Task: estimate the r2SCAN+rVV10 result for amorphous Sb19Ge14Te67 (remark: a learned potential made the glass).
Answer: density ρ 5.688 g/cm³, E-modulus 20.5 GPa, mean coordination 2.64, mean bond length 2.814 Å and per-atom formation energy 0.0345 eV atom⁻¹

Task: estimate the r²SCAN result for a-W–Ir–B (50 at.% W, 10 at.% Ir and 40 at.% B) (remark: a learned potential made the glass).
Answer: density ρ 15.90 g/cm³ and per-atom formation energy -0.00226 eV atom⁻¹